First-principles data

## defect stannite zinc indium selenide
r²SCAN+rVV10 results
avg. Bader vol. (Zn): 14.9 Å3
avg. Bader vol. (In): 20.8 Å3
avg. Bader vol. (Se): 33.0 Å3